Calculated properties

amorphous Ga₂O₃, O atom (bonded to 3 Ga at 1.84 to 2.17 Å), defect-free, melt-quenched sample 8
functional: r²SCAN with semicore states
remark: such values missed their lab check; a learned potential made the glass
oxygen-17 quadrupolar coupling C_Q: 5.21 MHz